[LAK + defect scattering theory] Ni2Al3 (space group P-3m1), substitutional Si impurity at the Ni site (Si_Ni) (remark: not checked against measurements): residual resistivity in the dilute limit (averaged over directions) = 12.0 μΩ cm per at.%
[HSE06 on r²SCAN+rVV10 geometries] Pca2₁ ZrO2 with 6.25% Ge on the cation sites, (111) film, εxx = εyy = -1%, single SQS cell (Zr30Ge2O64), lowest unconstrained switching pathway found, 32 f.u. switched (remark: not checked against measurements; the path passes a structure below both polar states): switching barrier = 0.6 meV per formula unit